DFT-r2SCAN run on Y6As2P3Te (C2/m) finished: elastic constant (C46) = -9.0 GPa
DFT-r2SCAN run on Cu2Ge (I4/mmm) (remark: elastically unstable) finished: elastic constant (C11) = 119 GPa, elastic constant (C12) = 129 GPa, elastic constant (C13) = 106 GPa, elastic constant (C33) = 246 GPa, elastic constant (C44) = 63.2 GPa, elastic constant (C66) = 26.2 GPa
r²SCAN+rVV10 run on C14H10CdN12S2 (P21/c) finished: elastic constant (C46) = 2.2 GPa
DFT-r2SCAN run on YAu2Al2 (I4/mmm) finished: elastic constant (C11) = 141 GPa, elastic constant (C12) = 87.1 GPa, elastic constant (C13) = 102 GPa, elastic constant (C33) = 154 GPa, elastic constant (C44) = 43.3 GPa, elastic constant (C66) = 41.3 GPa